Simulation summary

LAK run on orthorhombic zinc monoantimonide, (100) facet, film thickness 9.4 Å finished: electron affinity = 3.83 eV
r2SCAN+rVV10 run on 1T-HfS2 [P-3m1], sheet, 1 layer finished: electron affinity = 5.13 eV
hybrid DFT (HSE06) run on ScInN2 [P4/mmm], (110) surface, 11.4 Å film finished: electron affinity = 3.26 eV
PBE+D3 run on rhombohedral Bi2Se3 [R-3m], sheet, 2 layers finished: electron affinity = 5.07 eV
DFT-PBE run on fergusonite lutetium orthotantalate [C2/c], (010) facet, film thickness 5.4 Å finished: electron affinity = 3.16 eV
HSE06+D3(BJ) run on magnesium monoxide (MgO), (001) facet, film thickness 17.0 Å finished: electron affinity = 1.42 eV [lab value: MgO (Fm-3m): electron affinity = 1 eV]
DFT (LDA) run on GaInAl₂TeSe₃ [Cm], nanosheet, layer count 4 (remark: doubtful) finished: electron affinity = 4.87 eV
DFT-PBE run on LiCoF4 [P21/c], (010) surface, 4.8 Å film (remark: not the ground state) finished: electron affinity = 7.50 eV
HSE06@PBE run on AlBNP [P3m1], (112̄0) facet, film thickness 9.5 Å finished: electron affinity = 3.12 eV
PBE+D3(BJ) run on ordered Al₀.₇₅Ga₀.₂₅P [Cm], (010) facet, film thickness 9.6 Å finished: electron affinity = 3.84 eV
HSE06@PBE run on 1T-hafnium(IV) selenide [P3̄m1], nanosheet, layer count 3 finished: electron affinity = 4.73 eV
DFT-PBEsol run on SrCaF4 [R-3m], (11-20) surface, 7.9 Å film finished: electron affinity = 0.98 eV
r2SCAN+D3(BJ) run on PtSn₂S₄Se₂ [C2/m], nanosheet, layer count 2 finished: electron affinity = 5.04 eV
DFT-PBEsol run on ordered In₀.₅Al₀.₅N [Pna2₁], (100) facet, film thickness 8.6 Å finished: electron affinity = 4.32 eV
DFT-PBEsol run on In₂CS [R3m], (112̄0) facet, film thickness 3.8 Å finished: electron affinity = 4.17 eV
DFT-PBE run on RuMgN₂ [R3m], (112̄0) facet, film thickness 8.2 Å finished: electron affinity = 3.67 eV
DFT-PBEsol run on SnSi₂Ge₃ [P3m1], (112̄0) facet, H-terminated 4.0 Å slab finished: electron affinity = 3.00 eV
r2SCAN+D4 run on Al2PAs [R3m], (11-20) surface, 7.9 Å film finished: electron affinity = 4.29 eV
TPSS run on hafnium dioxide (HfO₂), (101)-cut slab, roughly 9 Å in thickness, outermost O sites occupied by Se finished: electron affinity = 4.48 eV
DFT-PBE run on LiNaSiH₆ [F4̄3m], (110) facet, film thickness 7.5 Å finished: electron affinity = 2.95 eV
vdW-DF-cx run on RbKLa2Te4 [C2/m], (010) surface, 4.7 Å film finished: electron affinity = 2.44 eV
DFT-PBE run on SnTiSr₂O₆ [I4/m], (100) facet, film thickness 5.7 Å finished: electron affinity = 2.49 eV
rev-vdW-DF2 run on HfSn3S6Se2, sheet finished: electron affinity = 6.12 eV
DFT-PBEsol run on silver cobaltite (AgCoO₂) [R3̄m], (112̄0) facet, film thickness 8.5 Å finished: electron affinity = 4.48 eV
DFT (LDA) run on ordered ZrSe₁.₅S₁.₅ [Pm], nanosheet, number of layers: 1 (remark: doubtful) finished: electron affinity = 5.02 eV
HSE06@PBE run on CuPt-ordered GaAlAs2 [R3m], (11-20) surface, 12.1 Å film finished: electron affinity = 3.94 eV
PBE+D3(BJ) run on ordered W₀.₅Mo₀.₅Te₂ [Cm], nanosheet, layer count 4 (remark: doubtful) finished: electron affinity = 3.93 eV
revPBE+D3(BJ) run on rhombohedral silver antimony ditelluride, (112̄0) facet, film thickness 4.4 Å finished: electron affinity = 3.61 eV
DFT-PBE run on zinc-blende Sn₀.₅Ge₀.₅, (110) facet, H-terminated 8.6 Å slab finished: electron affinity = 4.03 eV
DFT-PBE run on zinc monoxide (ZnO), (101̄0) facet, film thickness 11.2 Å finished: electron affinity = 4.52 eV [lab value: electron affinity = 4.6 eV (single crystal, (10-10) face, sputtered and annealed, extrapolated to time zero after annealing, ARUPS)]
DFT-PBE run on AlInAsP [P3m1], (112̄0) facet, film thickness 6.2 Å finished: electron affinity = 4.34 eV
DFT-PBE run on β-trigermanium tetranitride [P6₃/m], (0001) facet, film thickness 7.7 Å finished: electron affinity = 5.17 eV